Crystal	Space group	System	Functional	Remark	Result
ZrGeO4	I41/a	(001) surface	RPBE	-	ΔE_H (RPBE) 0.56 eV
Pt6CuSn	Fm-3m	(111) surface	RPBE	-	ΔE_H (RPBE) -0.44 eV; ΔE_O (RPBE) 1.38 eV; ΔE_H* − ΔE_O* (RPBE) -1.82 eV
orthorhombic Ca2ZnBi2(010) slab	Cmc21	-	RPBE	relaxed again to a volume 9% larger than its try's	ΔE_H (RPBE) 0.01 eV
tetragonal FePd4(121) slab	I4/m	-	RPBE	-	ΔE_H (RPBE) -0.37 eV
orthorhombic Zr3GaN(130) slab	Cmcm	-	RPBE	-	ΔE_H (RPBE) -1.12 eV
Y3PdGe3	C2/m	(20-1) surface	RPBE	-	ΔE_H (RPBE) -0.19 eV
hexagonal HfZr3	P6/mmm	slab: large	RPBE	−1.03 eV on another face	ΔE_H (RPBE) -0.72 eV
cubic TmRh3B(100) slab	Pm-3m	-	RPBE	-	ΔE_H (RPBE) -0.54 eV; RPBE adsorption energy of CO -2.077 eV; energy of adsorption of H minus that of CO using the Hammer–Hansen–Nørskov revised PBE (RPBE) functional 1.54 eV
Ta4Ru	I4/m	-	RPBE	-	ΔE_H (RPBE) -0.87 eV; RPBE adsorption energy of OH -1.59 eV; energy of adsorption of H minus that of OH using the Hammer–Hansen–Nørskov revised PBE (RPBE) functional 0.72 eV
NbGaGe	Fdd2	(100) surface	RPBE	-	ΔE_H (RPBE) -0.08 eV
tetragonal Ba2TaO4(001) slab	I4/mmm	-	RPBE	-	ΔE_H (RPBE) -0.53 eV
Sc4AsTe3	P63/mmc	(10-10) surface	RPBE	-	ΔE_H (RPBE) -0.59 eV; ΔE_N (RPBE) -1.22 eV; ΔE_H* − ΔE_N* (RPBE) 0.64 eV